Simulation summary

B on Si's site next to Ti on Si's site in beta-Si3N4 (P63/m) (charge -1, Cs symmetry, local vibrational mode: the highest of 3, mostly of atoms other than the defect's B, in a phonon gap) was studied in r²SCAN (remark: its lab check passed, but had no case like this), where its isotope shift of the harmonic wavenumber (¹⁰B in place of ¹¹B at the defect's B) equals 1.7 cm-1 and its isotope shift of the harmonic wavenumber (¹⁵N in place of ¹⁴N at an N 1.67 Å from the defect's B) equals -8.6 cm-1.
Si on Hf's site next to interstitial O in monoclinic HfO2 (P21/c) (charge -2, at a 3-fold site of O, C1 symmetry, local vibrational mode: the 2nd highest of 3) was studied in r²SCAN (remark: its lab check passed, but had no case like this), where its isotope shift of the harmonic wavenumber (³⁰Si in place of ²⁸Si at the defect's Si) equals -8.4 cm-1.
The La<sub>Al</sub>–O<sub>i</sub> pair in corundum (Al<sub>2</sub>O<sub>3</sub>) (charge +1, C1 symmetry, local vibrational mode: the only one, mainly a stretch of O-O) was studied in r²SCAN (remark: its lab check passed, but had no case like this), where its isotope shift of the harmonic wavenumber (¹⁸O in place of ¹⁶O at the defect's O) equals -30.9 cm-1 and its isotope shift of the harmonic wavenumber (¹⁸O in place of ¹⁶O at an O 1.35 Å from the defect's O) equals -29.8 cm-1.
The Se<sub>Si</sub>–O<sub>i</sub> pair in diamond cubic Si (Fd-3m) (charge 0, Cs symmetry, local vibrational mode: the highest of 2, an asymmetric Si-O-Si stretch) was studied in r²SCAN, where its isotope shift of the harmonic wavenumber (¹⁸O in place of ¹⁶O at the defect's O) equals -50.3 cm-1.
Al on Si's site next to interstitial C in 4H-SiC (P63mc) (4H polytype, charge -1, Cs symmetry, local vibrational mode: the 2nd highest of 2, in a phonon gap) was studied in r²SCAN (remark: its lab check passed, but had no case like this), where its isotope shift of the harmonic wavenumber (¹³C in place of ¹²C at the defect's C) equals -4.4 cm-1.
Interstitial Si in α-quartz SiO2 (P3221) (charge +2, C1 symmetry, local vibrational mode: the 2nd highest of 3 found about its light atoms, mostly of atoms other than the defect's Si, in a phonon gap) was studied in r²SCAN (remark: its lab check passed, but had no case like this; further local modes may be missing), where its isotope shift of the harmonic wavenumber (³⁰Si in place of ²⁸Si at the defect's Si) equals -2.1 cm-1.
Within r²SCAN, the N<sub>i</sub>–N<sub>i</sub> pair in wurtzite GaN (P6<sub>3</sub>mc) (charge +2, Cs symmetry, local vibrational mode: the 7th highest of 8 found about its light atoms, shared by the defect's N and N, in a phonon gap) (remark: its lab check passed, but had no case like this; the defect has a further local mode, which wasn't calculated) is found to have an isotope shift of the harmonic wavenumber (¹⁵N in place of ¹⁴N at both of the defect's N) of -11.6 cm-1.